Simulation summary

We ran ωB97M-V//ωB97X-D3(BJ) on the reactant complex of the gas-phase protolysis TiI4 + CH3CH(CH3)OH → Ti(CH3CH(CH3)O)I3 + HI (singlet) (remark: not checked against measurements) and found that its relative enthalpy ΔH at 298 K (isolated reactants taken as zero) is -53.1 kJ/mol.